Ge-substituted 3C-SiC (F-43m, 0.926% of the C sublattice, dopant concentration 4.5×10²⁰ cm⁻³) (periodic dopants in charge state q = 0, undoped lattice parameters from r2SCAN, w/o SOC) was studied in TASK on r²SCAN geometries (remark: not checked against measurements), where its number of delocalized host-band carriers per dopant atom equals 0.00. Within HSE06 on r²SCAN geometries, InGaZnO4:La (R3m, 25% substitution on the In site, [La] = 3.1×10²¹ cm⁻³) (Ga/Zn layer-ordered crystal, periodic neutral dopants, pristine r2SCAN cell, no SOC) (remark: not checked against measurements) is found to have a number of delocalized host-band carriers per dopant atom of 0.00, a calculated band gap Eg of the undoped host of 2.996 eV and a calculated HOMO–LUMO gap of the doped supercell over the sampled k-points of 3.328 eV. Within HSE06 on r²SCAN geometries, β-Ga2O3 (C2/m) with Y on 4.17% of the Ga sites (1.6×10²¹ cm⁻³) (periodic array of neutral dopants, site beside 6 O, at the undoped r2SCAN lattice, site symmetry m, no spin-orbit coupling) (remark: not checked against measurements) is found to have a number of delocalized host-band carriers per dopant atom of 0.00, a calculated band gap Eg of the undoped host of 4.149 eV and a calculated HOMO–LUMO gap of the doped supercell over the sampled k-points of 4.305 eV. Within HSE06 on r²SCAN geometries, the 4H polytype of SiC (P6₃mc) in which germanium occupies 1.56% of the silicon sites (7.6×10²⁰ dopants per cm³) (ordered neutral h-site dopants, 4 C neighbors, undoped-host lattice (r2SCAN), site sym. 3m, w/o SOC) (remark: not checked against measurements; another form is close in energy, and other methods may prefer it) is found to have a number of delocalized host-band carriers per dopant atom of 0.00 and a calculated HOMO–LUMO gap of the doped supercell over the sampled k-points of 3.135 eV. Within LAK on r²SCAN geometries, Si3Ge (P-4m2) with a substitutional Sn concentration of 7.5×10²⁰/cm³ (2.08% of Si lattice sites) (ordered alloy, periodic array of neutral dopants, site beside 2 Si and 2 Ge, at the undoped r2SCAN lattice, site symmetry mm2, no spin-orbit coupling) (remark: not checked against measurements; another form is close in energy, and other methods may prefer it) is found to have a number of delocalized host-band carriers per dopant atom of 0.00. Within LAK on r²SCAN geometries, 3C-SiC (F-43m) with Sn on 0.926% of the Si sites (4.5×10²⁰ cm⁻³) (periodic array of neutral dopants, at the undoped r2SCAN lattice, no spin-orbit coupling) (remark: not checked against measurements) is found to have a number of delocalized host-band carriers per dopant atom of 0.00. Y-doped In2O3 (Ia-3, 6.25% of In sites substituted, 1.9×10²¹ cm⁻³) (neutral dopant in a periodic supercell, site coordinated by 6 O, undoped r2SCAN lattice parameters, site symmetry 2, without SOC) was studied in r2SCAN meta-GGA (remark: not checked against measurements; another form is close in energy, and other methods may prefer it), where its number of delocalized host-band carriers per dopant atom equals 0.00. InGaZnO4:Sb (R3m) at a doping concentration of 7.7×10²⁰ cm⁻³ (6.25% of In replaced) (Ga/Zn layer-ordered crystal, periodic neutral dopants, pristine r2SCAN cell, no SOC) was studied in r2SCAN meta-GGA (remark: not checked against measurements; one dopant per cell can't show mixed charge states), where its number of delocalized host-band carriers per dopant atom equals 0.00. 4H-SiC (space group P6₃mc) in which Sn replaces 6.25% of the Si atoms (3.0×10²¹ cm⁻³) (ordered neutral h-site dopants, 4 C neighbors, undoped-host lattice (r2SCAN), site sym. 3m, w/o SOC) was studied in HSE06 on r²SCAN geometries (remark: not checked against measurements; another form is close in energy, and other methods may prefer it), where its number of delocalized host-band carriers per dopant atom equals 0.00. Within r2SCAN meta-GGA, InAs (F-43m) with Tl on 3.12% of the In sites (5.6×10²⁰ cm⁻³) (periodic array of neutral dopants, at the undoped r2SCAN+rVV10 lattice, no spin-orbit coupling) (remark: not checked against measurements) is found to have a number of delocalized host-band carriers per dopant atom of 0.00. the P63mc phase of ZnO incorporating 2.6×10²¹ Sr atoms per cm³ in place of 6.25% of its Zn atoms (periodic dopants in charge state q = 0, undoped lattice parameters from r2SCAN, w/o SOC) was studied in HSE06 on r²SCAN geometries (remark: not checked against measurements), where its number of delocalized host-band carriers per dopant atom equals 0.00, its calculated band gap Eg of the undoped host equals 2.514 eV and its calculated HOMO–LUMO gap of the doped supercell over the sampled k-points equals 2.615 eV. Within HSE06 on r²SCAN geometries, InGaZnO4 (R3m) with B on 25% of the Ga sites (3.1×10²¹ cm⁻³) (crystal with Ga and Zn in separate layers, periodic array of neutral dopants, at the undoped r2SCAN lattice, site symmetry 3m, no spin-orbit coupling) (remark: not checked against measurements) is found to have a number of delocalized host-band carriers per dopant atom of 0.00, a calculated band gap Eg of the undoped host of 2.996 eV and a calculated HOMO–LUMO gap of the doped supercell over the sampled k-points of 2.527 eV. Within LAK on r²SCAN geometries, the P63mc phase of ZnO incorporating 1.2×10²¹ Sn atoms per cm³ in place of 2.78% of its Zn atoms (periodic dopants in charge state q = 0, undoped lattice parameters from r2SCAN, w/o SOC) (remark: not checked against measurements; one dopant per cell can't show mixed charge states) is found to have a number of delocalized host-band carriers per dopant atom of 0.00. Within TASK on r²SCAN geometries, β-Ga2O3 (C2/m) with La on 8.33% of the Ga sites (3.2×10²¹ cm⁻³) (periodic array of neutral dopants, site beside 6 O, at the undoped r2SCAN lattice, no spin-orbit coupling) (remark: not checked against measurements) is found to have a number of delocalized host-band carriers per dopant atom of 0.00. SiGe (F-43m) with C on 3.12% of the Ge sites (7.3×10²⁰ cm⁻³) (ordered alloy, periodic array of neutral dopants, at the undoped r2SCAN lattice, no spin-orbit coupling) was studied in HSE06 on r²SCAN geometries (remark: not checked against measurements), where its number of delocalized host-band carriers per dopant atom equals 0.00 and its calculated band gap Eg of the undoped host equals 1.091 eV. InAs (F-43m) with 6.25% of the In atoms replaced by Sc (1.1×10²¹ cm⁻³) (periodically repeated neutral impurity, at the pure host's r2SCAN+rVV10 lattice constants, SOC not included) was studied in TASK on r²SCAN geometries (remark: not checked against measurements), where its number of delocalized host-band carriers per dopant atom equals 0.00. SiGe (F-43m) with N on 3.12% of the Ge sites (7.3×10²⁰ cm⁻³) (ordered alloy, periodic array of neutral dopants, at the undoped r2SCAN lattice, site symmetry 3m, no spin-orbit coupling) was studied in r2SCAN meta-GGA (remark: not checked against measurements; one dopant per cell can't show mixed charge states), where its number of delocalized host-band carriers per dopant atom equals 0.00. InAs (F-43m) with 6.25% of the As atoms replaced by Bi (1.1×10²¹ cm⁻³) (periodically repeated neutral impurity, at the pure host's r2SCAN+rVV10 lattice constants, SOC not included) was studied in r2SCAN meta-GGA (remark: not checked against measurements), where its number of delocalized host-band carriers per dopant atom equals 0.00. β-Ga2O3:In (C2/m) with [In] = 1.6×10²¹ cm⁻³ (4.17% of the Ga sites) (uncharged dopants in a regular array, each next to 6 oxygen atoms, r2SCAN lattice as before doping, mirror-only site symmetry, SOC ignored) was studied in LAK on r²SCAN geometries (remark: not checked against measurements), where its number of delocalized host-band carriers per dopant atom equals 0.00. Within r2SCAN meta-GGA, Al-substituted 3C-SiC (F-43m, 0.926% of the C sublattice, dopant concentration 4.5×10²⁰ cm⁻³) (periodic dopants in charge state q = 0, undoped lattice parameters from r2SCAN, w/o SOC) (remark: not checked against measurements; one dopant per cell can't show mixed charge states) is found to have a number of delocalized host-band carriers per dopant atom of 0.00. Within LAK on r²SCAN geometries, 3C-SiC (F-43m) with In on 6.25% of the C sites (3.0×10²¹ cm⁻³) (periodic array of neutral dopants, at the undoped r2SCAN lattice, no spin-orbit coupling) (remark: not checked against measurements; one dopant per cell can't show mixed charge states) is found to have a number of delocalized host-band carriers per dopant atom of 0.00. InGaZnO4:Sr (R3m, 25% substitution on the Zn site, [Sr] = 3.1×10²¹ cm⁻³) (Ga/Zn layer-ordered crystal, periodic neutral dopants, pristine r2SCAN cell, no SOC) was studied in r2SCAN meta-GGA (remark: not checked against measurements), where its number of delocalized host-band carriers per dopant atom equals 0.00. InGaZnO4:Ca (R3m, 11.1% substitution on the Zn site, [Ca] = 1.4×10²¹ cm⁻³) (Ga/Zn layer-ordered crystal, periodic neutral dopants, pristine r2SCAN cell, no SOC) was studied in LAK on r²SCAN geometries (remark: not checked against measurements), where its number of delocalized host-band carriers per dopant atom equals 0.00. Within r2SCAN meta-GGA, InGaZnO4:Ca (R3m, 25% substitution on the Zn site, [Ca] = 3.1×10²¹ cm⁻³) (Ga/Zn layer-ordered crystal, periodic neutral dopants, pristine r2SCAN cell, no SOC) (remark: not checked against measurements) is found to have a number of delocalized host-band carriers per dopant atom of 0.00. tetragonal SnO2 (P42/mnm) with 6.25% of the Sn atoms replaced by Si (1.7×10²¹ cm⁻³) (periodic dopants in charge state q = 0, undoped lattice parameters from r2SCAN, w/o SOC) was studied in TASK on r²SCAN geometries (remark: not checked against measurements), where its number of delocalized host-band carriers per dopant atom equals 0.00. Within r2SCAN meta-GGA, InGaZnO4:Y (R3m, 25% substitution on the In site, [Y] = 3.1×10²¹ cm⁻³) (Ga/Zn layer-ordered crystal, periodic neutral dopants, pristine r2SCAN cell, no SOC) (remark: not checked against measurements) is found to have a number of delocalized host-band carriers per dopant atom of 0.00. Si3Ge (P-4m2) with a substitutional Sn concentration of 7.5×10²⁰/cm³ (6.25% of Ge lattice sites) (ordered alloy supercell, periodic charge-neutral doping, pristine r2SCAN lattice constants, SOC not included) was studied in r2SCAN meta-GGA (remark: not checked against measurements), where its number of delocalized host-band carriers per dopant atom equals 0.00. GaAs (F-43m) with C on 1.56% of the Ga sites (3.4×10²⁰ cm⁻³) (periodic array of neutral dopants, at the undoped r2SCAN lattice, no spin-orbit coupling) was studied in LAK on r²SCAN geometries (remark: not checked against measurements; one dopant per cell can't show mixed charge states), where its number of delocalized host-band carriers per dopant atom equals 0.00. InGaZnO4:Sc (R3m) at a doping concentration of 7.7×10²⁰ cm⁻³ (6.25% of In replaced) (Ga/Zn layer-ordered crystal, periodic neutral dopants, pristine r2SCAN cell, no SOC) was studied in TASK on r²SCAN geometries (remark: not checked against measurements), where its number of delocalized host-band carriers per dopant atom equals 0.00. Within r2SCAN meta-GGA, InGaZnO4 (R3m) with Sb on 11.1% of the Ga sites (1.4×10²¹ cm⁻³) (crystal with Ga and Zn in separate layers, periodic array of neutral dopants, at the undoped r2SCAN lattice, no spin-orbit coupling) (remark: not checked against measurements; one dopant per cell can't show mixed charge states) is found to have a number of delocalized host-band carriers per dopant atom of 0.00. Si (Fd-3m) with N on 3.12% of the Si sites (1.5×10²¹ cm⁻³) (periodic array of neutral dopants, at the undoped r2SCAN lattice, site symmetry 3m, no spin-orbit coupling) was studied in r2SCAN meta-GGA (remark: not checked against measurements; another form is close in energy, and other methods may prefer it; one dopant per cell can't show mixed charge states), where its number of delocalized host-band carriers per dopant atom equals 0.00. Within r2SCAN meta-GGA, N-doped Si3Ge (P-4m2, 1.5×10²¹ cm⁻³, 12.5% of Ge sites substituted) (ordered alloy, periodic array of neutral dopants, at the undoped r2SCAN lattice, site symmetry m, no spin-orbit coupling) (remark: not checked against measurements; another form is close in energy, and other methods may prefer it; one dopant per cell can't show mixed charge states) is found to have a number of delocalized host-band carriers per dopant atom of 0.00.